Q: What does r2SCAN + T-matrix and Boltzmann transport give for lithium on the aluminum site in wurtzite aluminum nitride (neutral charge state, spin moment 2 μ_B, defect density 1×10²⁰ cm⁻³) (remark: this method missed its lab check; leaves out scattering by the defect's spin or reorientation; the change in the bonds probably reaches beyond the atoms calculated; rough, as its electronic state depends on the k-points)?
A: The avg. phonon-defect scattering rate (ΔM only, f = 2 THz) is 0.059 ns⁻¹, the avg. phonon-defect scattering rate (ΔM only, f = 3 THz) is 0.28 ns⁻¹, the avg. phonon-defect scattering rate (ΔM only, f = 4 THz) is 0.86 ns⁻¹, the avg. phonon-defect scattering rate (ΔM only, f = 6 THz) is 4.1 ns⁻¹, the avg. phonon-defect scattering rate (ΔM only, f = 8 THz) is 21 ns⁻¹ and the avg. phonon-defect scattering rate (ΔM only, f = 12 THz) is 81 ns⁻¹.

Task: estimate the RPBE ΔSCF on r2SCAN+rVV10 geometries result for a C atom (bonded to 3 H and N; 5.1 Å above the adsorbate-free surface's top heavy atom; one of 4 alike) of intact adsorbed Sn(NMe2)4 on clean Mo(110) surface (coverage 0.89 × 10¹⁴ cm⁻²) (remark: its lab check passed, but had no case like this; at best metastable, as a reacted form is lower; the hole is probably overscreened in this small cell; a charge-transfer final state, so the main line may lie higher).
Answer: C 1s core-level binding energy relative to E_F (calibrated against one experimental peak) 285.62 eV

Task: estimate the r²SCAN result for a Ga atom (bonded to 4 O; 3.63 Å from the defect) at interstitial H (charge +1; as a hydroxyl; nearest metals Zn at 2.4 Å, Zn at 2.5 Å, Ga at 2.6 Å, In at 2.8 Å and Zn at 2.8 Å) in amorphous InGaZnO4 (cooled at 270 K/ps) (remark: not checked against measurements; a learned potential made the glass; includes a lasting rearrangement of the glass; without the cell's charged background, about 0.2 eV higher per unit of positive charge; with the core hole its sign may differ).
Answer: initial-state contribution to the Ga 1s binding energy shift from the average over Ga atoms in the defect-free film 0.00 eV and initial-state contribution to the Ga 1s binding energy shift, referenced to the same atom with no defect present 0.12 eV

Q: What does transition-state theory on r2SCAN+rVV10 give for the reaction N-H* + HfCp(NMe2)3 → N-Hf(C5H5)(NMe2)2* + HNMe2 (HfCp(NMe2)3 = (cyclopentadienyl)tris(dimethylamido)hafnium) at a full inhibitor layer of methanesulfonic acid (bound by MeSO3H + NH2* → CH3SO3* + NH3; 3.4 per nm²) on a-Si3N4 surface bearing 4.3 NH2 groups and 4.3 NH groups per nm² (at a gas pressure of 10 Pa, in a 1.16 nm² simulation cell) (remark: not checked against measurements; a spectator ligand has slipped on or left its metal; from a constrained structure, not a true saddle; its edge-sharing tetrahedra may be unusually reactive; one patch of a glass that a learned potential made; the slab has a lower form; with estimated vibrations)?
A: The k_B T² d ln k/dT for the reaction from the adsorbed state at 250 °C is 2.44 eV, the lg(A/s⁻¹) for the forward reaction of the adsorbed reactant, T = 250 °C is 11.0, the log10 of the rate constant from the adsorbed state in s⁻¹ at 250 °C is -12.5 and the lg of the reactive collision probability at the surface at 250 °C is -25.2.

Task: estimate the r²SCAN result for β-LiAg [Pm-3m, no. 221] (cell and coordinates from the r²SCAN meta-GGA).
Answer: resistivity–mean free path product, constant-λ approximation 9.73 ×10⁻¹⁶ Ω m²

Task: estimate the RPBE on r2SCAN+rVV10 geometries result for one Sn atom on free-standing graphene with a six-atom hole (one ring) whose 6 rim atoms each carry one H (remark: not checked against measurements).
Answer: trans-sheet penetration energy barrier measured from the as-landed position 1.75 eV

Q: What does HSE06 on r2SCAN+rVV10 geometries give for polar orthorhombic (Pca21) ZrO2 with Ba on 3.12% of the cation sites and compensating vacancies on 1.56% of the O sites ((111) film at +3% biaxial strain, one quasi-random Zr31BaO63 cell, uniform polarization reversal with the polar and spacer layers swapping roles) (remark: not checked against measurements; the band's highest image may be no saddle)?
A: The energy barrier to polarisation reversal, ΔE_b is 22.2 meV per formula unit.

Q: What does r2SCAN with a full core hole give for an O atom (neighbours In at 2.12 Å (which has 5 O), In at 2.13 Å (5 O), In at 2.19 Å (6 O), In at 2.26 Å (6 O)) in a-In2O3 (non-defective cell, melt-quench realization 4, spectrum broadened by 1 eV, photon energies calibrated using the experimental ZnO peak) (remark: such values missed their lab check; a learned potential made the glass)?
A: The O K-edge XANES onset energy at σ = 0.25 Mb is 531.82 eV, the centroid energy of the O K-edge absorption spectrum between 528 and 548 eV is 538.14 eV, the O K-edge XANES peak energy (peak 1 of 3) is 533.5 eV, the O K-edge XAS peak position (peak 2 of 3) is 538.2 eV and the energy of the 3rd of 3 peaks in the O K-edge XAS spectrum is 546.0 eV.